When HCOOH* → CHOH* + O* on Mo(110) already carrying 7.1 × 10¹⁴ F adatoms/cm² (supercell area of 1.12 nm²) is calculated with optB88-vdW//rev-vdW-DF2 (remark: not checked against measurements; the layer rearranges into a higher form than its reference, and a lower one may exist), the reaction energy (each species adsorbed separately) is -0.66 eV.

When I atom transfer from adsorbed TaI2 to the Si-terminated TaSi2(10-12) surface, leaving TaI* is calculated with rev-vdW-DF2 (remark: this method puts whole depositions too far uphill; the surface itself rearranges), the reaction energy (each species adsorbed separately) is -0.05 eV.

When the reaction Ru(chd)* → Ru(cyclo[CH2CHCHCHCHCH])* + H* on Ru(10-15) (chd: 1,3-cyclohexadiene) is calculated with optB88-vdW//rev-vdW-DF2 (remark: this method puts whole depositions too far uphill), the reaction energy (each species adsorbed separately) is -0.43 eV.

We ran rev-vdW-DF2 on the reaction CH3OH* → CH3O* + H* on Al-terminated Al3Ti(110) (remark: not checked against measurements) and found that its reaction energy (each species adsorbed separately) is -0.90 eV.

When the reaction Ge (second layer) + Si (top layer) → Ge (top layer) + Si (second layer) (direct exchange between the top two layers; the two bonded atoms swap places directly, with no adatom or vacancy to help) on clean strained Si(001)-(2×1), ε∥ = −3.0% (2.22 nm² supercell) is calculated with RPBE//r2SCAN+rVV10 (remark: not checked against measurements; a bare dimer is flat rather than buckled in some state), the reaction energy is -0.44 eV.

When the reaction O-H* + Hf(NMe2)4 → O-Hf(NMe2)3* + HNMe2 (Hf(NMe2)4 = tetrakis(dimethylamido)hafnium) at a full inhibitor layer of butanethiol (bound by BuSH + OH* → C4H9S* + H2O; 2.7 per nm²), less one molecule per cell, on amorphous TiO2 with 4.1 OH per nm² (1.46 nm² cell) is calculated with optB88-vdW//r2SCAN+rVV10 (remark: not checked against measurements; one patch of a glass that a learned potential made), the reaction energy (from the separated reactants to the adsorbed products) is -2.76 eV and the reaction energy (from the separated reactants to the separated products) is -1.87 eV.

We ran HSE06-D3(BJ)//r2SCAN+rVV10 on the ligand transfer F* + GaCl3 → Cl* + GaFCl2, which hands Cl to a top Hf atom (originally bonded to 5 F and 3 O) on fluorinated (-111) surface of monoclinic HfO2 with 18.3 F atoms per nm² (1.31 nm² supercell) (remark: not checked against measurements; other bonds change too; the starting site has a lower form; the surface is metastable, as it has a lower form) and found that its reaction energy (from the separated reactants to the separated products) is 0.71 eV, its reaction energy (from the separated reactants to the adsorbed products, before desorption) is -0.66 eV and its desorption energy of the gaseous product is 1.37 eV.

When Cl atom transfer from adsorbed SiClF3 to the Si-terminated CoSi2(111) surface, leaving SiF3* is calculated with r2SCAN+rVV10//rev-vdW-DF2 (remark: not checked against measurements), the reaction energy (each species adsorbed separately) is -0.97 eV.

We ran r2SCAN+rVV10//rev-vdW-DF2 on the formation of CH3CCH2* and an adsorbed nitrogen atom from CH3C(CH2)N* on nitrogen-terminated ε-TaN(10-11) (remark: not checked against measurements) and found that its reaction energy (each species adsorbed separately) is -0.15 eV.

We ran optB88-vdW//rev-vdW-DF2 on SiH3* → SiH2* + H* on C49 TiSi2(021) (Si-terminated, a < c < b setting) (remark: not checked against measurements) and found that its reaction energy (each species adsorbed separately) is 0.05 eV.

When the etch step (*N)3SiF + H2O(g) → (*N)2SiF(OH) + *NH (H2O breaking the Si-N back bond) on amorphous Si3N4 with 4.3 NH2 and 4.3 NH per nm² (at a site where one Si atom starts bonded to F at 1.59, N at 1.73, N at 1.76, N at 1.78 Å, 1.16 nm² cell) is calculated with r2SCAN+rVV10 (remark: not checked against measurements; its edge-sharing tetrahedra may be unusually reactive; one patch of a glass that a learned potential made; one site of one small amorphous model; the surface is metastable, as it has a lower form), the reaction energy (from the separated reactants to the product) is -1.65 eV.

When the reaction Si-C + H2 → Si-H + H-C of one molecule with one Si-C bond in hydrogenated amorphous SiCN with 39 atomic percent hydrogen (simulated as Si36N22C28H54) (single site selected for a low product, r(Si–C) = 1.89 Å, 1 H + 1 N + 2 C on the attacked Si, 1 H + 3 Si on the leaving C, angles to the bond 90°/110°/146°) is calculated with r2SCAN on r2SCAN+rVV10 geometries (remark: the same calculation in r2SCAN+rVV10 missed its lab check on reaction energies; the glass is a bond-switching model), the reaction energy (from the free gas and the empty glass, negative if favourable) is -1.06 eV.